Computed values

| crystal | space group | case | method | remark | result |
|---|---|---|---|---|---|
| Al2MnCu | P4/mmm | (110) surface, thickness t = 7.9 Å | WC | - | work function 4.64 eV |
| TaNbN | P3m1 | - | MACE-MPA-0 (machine-learned potential) | - | volume 13.4 Å³/atom |
| Hf2CN | P-3m1 | (10-10) surface, thickness t = 8.2 Å | DFT-LDA | - | density of states within about 0.2 eV of the Fermi level 0.595 states/eV per atom |
| RhTaO4 | I41md | (110) surface, thickness t = 7.1 Å | DFT-LDA | - | calculated band gap 0.24 eV |
| Cs2SiF6 | Fm-3m | - | GGA-PBE | - | calculated band gap 7.20 eV |
| Na4SnO3 | P1 | neutral O vacancy (site 2 of 3), 32-atom cell | HSE06@PBE | - | calculated widest gap near the Fermi level 1.476 eV; calculated gap between filled and empty levels 0.966 eV |
| GeSiN2O | - | film with its surfaces parallel to the (100) planes, thickness: approx. 10 Å, indexing: ordered cell | PBE0@PBE | - | electron affinity 2.99 eV |
| VNbMo2O10 | P4mm | point defect Va_O⁰ (next to 1 V), supercell of 28 atoms | MS2 | doubtful | density of states within about 0.4 eV of the Fermi level 0.226 states/eV per atom; spin polarisation near the Fermi level -10.72 % |
| GeSi2N4 | P21/m | - | optB86b-vdW | - | calculated widest gap near the Fermi level 3.368 eV; calculated gap between filled and empty levels 3.368 eV |
| Ga3As2Sb | I-4m2 | (100) surface, thickness t = 6.2 Å | r2SCAN+D3(BJ) | doubtful: it includes the strain energy of another functional's geometry | surface energy 0.81 J/m2 |
| SnSi2O6 | C222 | - | MACE-MPA-0+D3(BJ) (machine-learned potential) | - | volume 16.2 Å³/atom |
| Li2PdAl | F-43m | (110) surface, thickness t = 6.5 Å | GGA-PBE | - | surface energy 0.99 J/m2 |
| CoPdSi2 | P21 | (001) surface, thickness t = 9.3 Å | GGA-PBE | - | surface energy 1.17 J/m2 |
| Cs4CdAsP | R3m | - | GGA-PBEsol | - | calculated widest gap near the Fermi level 0.653 eV; calculated gap between filled and empty levels 0.653 eV |
| Ga4ScAlN6 | Cm | - | MACE-MPA-0 (machine-learned potential) | - | shear modulus (Hill average) 84.99 GPa; Young's modulus (Hill average) 215.7 GPa; highest zone-centre vibration of the computed cell 693.9 cm⁻¹; energy of mixing from Ga2AlN3 and Ga2ScN3 in the Cm structure 6.211 meV/atom; Poisson's ratio (Hill average) 0.269; longitudinal speed of sound in a polycrystal 7.304 km/s |
| Mg3Ru2 | P4132 | (001) surface, thickness t = 3.4 Å | PET-MAD-S 1.6 (machine-learned potential) | - | surface energy 1.53 J/m2 |